DFT results

According to MACE-MPA-0 (machine-learned potential), TiBiRu2O6 [R3, No. 146] has a G_Hill of 22.18 GPa, an E_VRH of 63.98 GPa, a single-crystal elastic constant C11 of 220.4 GPa, a single-crystal elastic constant C12 of 163.1 GPa, a single-crystal elastic constant C13 of 174.7 GPa and a single-crystal elastic constant C33 of 205.7 GPa.

At the PET-OMat-S (machine-learned potential) level, BaMgCd4Sb4 [P2/m, No. 10] shows a G_Hill of 10.67 GPa and an E_VRH of 29.17 GPa.

At the PET-OMAD-S (machine-learned potential) level, TaNbVC2 [R3m, No. 160] shows a G_Hill of 112.0 GPa, an E_VRH of 289.2 GPa, a single-crystal elastic constant C11 of 419.7 GPa, a single-crystal elastic constant C12 of 119.1 GPa, a single-crystal elastic constant C13 of 151.2 GPa and a single-crystal elastic constant C33 of 391.6 GPa.

At the PET-OMat-S+D3(BJ) (machine-learned potential) level, ordered ZnSe0.4Te0.6 [I-4m2, No. 119] shows a G_Hill of 23.36 GPa, an E_VRH of 61.09 GPa, a single-crystal elastic constant C11 of 92.74 GPa, a single-crystal elastic constant C12 of 23.87 GPa, a single-crystal elastic constant C13 of 43.18 GPa and a single-crystal elastic constant C33 of 70.55 GPa.

According to MACE-MPA-0 (machine-learned potential), HfTi4Cr2N7 [R3m, No. 160] has a G_Hill of 122.0 GPa, an E_VRH of 310.9 GPa, a single-crystal elastic constant C11 of 398.1 GPa, a single-crystal elastic constant C12 of 143.3 GPa, a single-crystal elastic constant C13 of 158.7 GPa and a single-crystal elastic constant C33 of 351.7 GPa.

At the PBE level, Sc2YN3 [I4/mmm, No. 139] shows a G_Hill of 135.9 GPa, an E_VRH of 324.8 GPa, a single-crystal elastic constant C11 of 361.6 GPa, a single-crystal elastic constant C12 of 76.47 GPa, a single-crystal elastic constant C13 of 92.22 GPa and a single-crystal elastic constant C33 of 351.6 GPa.

At the PET-OMAD-S (machine-learned potential) level, ordered Cd0.5Zn0.5S [P3m1, No. 156] shows a G_Hill of 23.24 GPa, an E_VRH of 62.39 GPa, a single-crystal elastic constant C11 of 94.45 GPa, a single-crystal elastic constant C12 of 50.75 GPa, a single-crystal elastic constant C13 of 45.68 GPa and a single-crystal elastic constant C33 of 122.7 GPa.

According to PBE+D3(BJ), LaInTe3 [P3m1, No. 156] has a G_Hill of 10.88 GPa, an E_VRH of 29.25 GPa, a single-crystal elastic constant C11 of 48.48 GPa, a single-crystal elastic constant C12 of 23.89 GPa and a single-crystal elastic constant C13 of 25.17 GPa.

According to PW91, KMgSb [P4/nmm] has a G_Hill of 14.80 GPa, an E_VRH of 36.53 GPa, a single-crystal elastic constant C11 of 54.08 GPa, a single-crystal elastic constant C12 of 8.12 GPa and a single-crystal elastic constant C13 of 12.56 GPa.

According to Stillinger-Weber (force field), ordered HgS0.5Te0.5 [P-4m2, No. 115] has a G_Hill of 16.48 GPa, an E_VRH of 44.65 GPa, a single-crystal elastic constant C11 of 68.72 GPa, a single-crystal elastic constant C12 of 36.84 GPa, a single-crystal elastic constant C13 of 44.87 GPa and a single-crystal elastic constant C33 of 71.01 GPa.

According to PBEsol, YSc2AlN4 [I4/mmm, No. 139] has a G_Hill of 141.1 GPa, an E_VRH of 343.2 GPa, a single-crystal elastic constant C11 of 356.2 GPa, a single-crystal elastic constant C12 of 91.39 GPa and a single-crystal elastic constant C13 of 123.6 GPa.

At the PBE level, Cd2ZnTe3 [P3m1, No. 156] shows a G_Hill of 15.25 GPa, an E_VRH of 40.26 GPa, a single-crystal elastic constant C11 of 59.65 GPa, a single-crystal elastic constant C12 of 26.25 GPa and a single-crystal elastic constant C13 of 23.84 GPa.